Calculated properties

When Ag2Cr3TaS8 (R-3m, rhombohedral) is calculated with HSE06 hybrid DFT, the calculated Eg is 0.67 eV.
We ran r2SCAN+rVV10 on the Fe_{i} defect in ordered CdTe0.25Se0.75 (P-43m, cubic) (remark: may include the filling of a band) and found that its binding energy of a single interstitial Fe atom is -2.75 eV.
We ran r2SCAN meta-GGA on beta-SnB4O7 and found that its depth of the hole polaron level is 1.80 eV and its EST (hole) is 0.60 eV.
We ran r2SCAN+rVV10 on GeSCl2 (Pnna, orthorhombic) and found that its E_form is -0.86 eV/atom.
When ZrTa3N6 (P2_1/m, monoclinic) is calculated with r2SCAN meta-GGA, the average surface energy of the equilibrium crystal shape is 1.99 J m⁻², the percentage area of the main crystallographic form in the equilibrium habit is 25 %, the flatness of the Wulff polyhedron is 1.05, the elongation of the equilibrium crystal shape is 1.01 and the formation energy of a 5 nm nanoparticle is -1.195 eV/atom.
When Cu3Au-type Pt3Sn is calculated with r2SCAN with the RPA's correction, the RPA-corrected average energy of a set of vacancies is 1.01 eV.
We ran r2SCAN+rVV10, harmonic on Ag2HgGeTe2Se2 (C2, monoclinic) and found that its minimum optical phonon frequency at q = 0 (r2SCAN, imaginary given as negative) is 18 cm-1, its max. phonon frequency at q = 0 (r2SCAN, without NAC) is 266 cm-1, its r2SCAN minimum phonon frequency ω_min over cell-doubling modes (< 0 if imaginary) is 10 cm-1, its frequency of the most unstable phonon mode from r2SCAN (negative, or 0 if all modes are stable) is 0 cm-1, its ω_max (r2SCAN) is 271 cm-1 and its average phonon frequency ⟨ω⟩ calculated with r2SCAN is 112 cm-1.
When AuAlS2 (P6_3/mmc, hexagonal) is calculated with HSE06 hybrid DFT, the calculated min. direct gap is 2.69 eV.
When BaMg6Ge2 (P4/mmm) is calculated with r2SCAN meta-GGA, the shear modulus is 34 GPa and the E-modulus is 82 GPa.
We ran r2SCAN meta-GGA on YZn8Ti7F48 (R-3, rhombohedral) (remark: the magnetic order is undecided) and found that its magnetic moment is 0.02 Bohr magnetons per atom.
When Y3Mg2Pd3(0001) (P6_3/mcm, hexagonal) is calculated with the study of adsorption in HSE06+D4 (starting from r2SCAN's structures), the HSE06-D4 adsorption energy of CH3 is -0.19 eV.
We ran r2SCAN meta-GGA on LiNi4Ge2 (P4_2/mnm, tetragonal) and found that its ρ is 7.13 g/cm3, its energy relative to the most stable decomposition products is 20 meV per atom, its crystal binding energy relative to isolated atoms is 4.27 eV/atom and its DOS at the Fermi level is 0.47 per eV per atom.
When Zn2ScSbO6 (R3, rhombohedral) is calculated with r2SCAN meta-GGA, the B0 is 189 GPa.
We ran r2SCAN meta-GGA on Co4Ga3Pb (R-3m, rhombohedral) and found that its ρ is 10.07 g/cm3, its energy relative to the most stable decomposition products is 243 meV per atom, its crystal binding energy relative to isolated atoms is 3.68 eV/atom and its DOS at the Fermi level is 0.34 per eV per atom.
When NaCl-type DyS is calculated with r2SCAN meta-GGA, the E_form is -2.28 eV/atom.
When the (101) surface of Ca3Ga2O6 (I4/mmm) is calculated with r2SCAN meta-GGA, the E_vac − E_VBM is 5.38 eV.